According to DFT-r2SCAN, La3Pt in Pnma, No. 62 has a reflectance (λ = 450 nm) of 56 %, a reflectance (λ = 550 nm) of 66 %, a reflectance (λ = 633 nm) of 68 % and a reflectance (λ = 650 nm) of 68 %.

According to DFT-r2SCAN, Th2Co7 in P63/mmc has a net magnetization of 0.72 T and a degree of spin polarisation at the Fermi energy of -60 %.

At the r2SCAN+rVV10 level, Ba2GeTe3 in C2/c, No. 15 shows an energy above the ground-state hull of 134 meV per atom, an atomisation energy per atom of 3.99 eV per atom, a theoretical density of 5.22 g cm⁻³ and a ΔEf with SOC of -1.313 eV per atom.

According to DFT-r2SCAN, As3P in Pmm2, No. 25 has an As–P nearest-neighbor distance of 2.38 Å and a distance between nearest arsenic atoms of 2.45 Å.

At the DFT-r2SCAN level, Sc2RuCu in P4/mmm, No. 123 shows a L* value of 75, an a* coordinate in CIELAB color space of 1, a CIE b* of 5 and a C* (CIELAB color) of 5.

According to DFT-r2SCAN, Ti2CoPt2CuAl2 in P-4m2, No. 115 has a Ti–Co nearest-neighbor distance of 2.63 Å, a Ti–Pt nearest-neighbor distance of 2.63 Å, a Co–Al nearest-neighbor distance of 2.64 Å, a Cu–Al nearest-neighbor distance of 2.64 Å and a Pt–Al nearest-neighbor distance of 2.64 Å.

At the r2SCAN+rVV10 level, A7 P in R-3m shows a L* value of 82, an a* coordinate in CIELAB color space of 0.00, a CIE b* of 1 and a C* (CIELAB color) of 1.

According to r2SCAN+rVV10, C10H18N2NiO8 in P21/c, No. 14 has a Bader partial charge averaged over N sites of -1.31 e, a Bader partial charge averaged over H sites of 0.20 e, a Bader partial charge averaged over Ni sites of 1.39 e, a Bader partial charge averaged over C sites of 0.77 e and a Bader partial charge averaged over O sites of -1.25 e.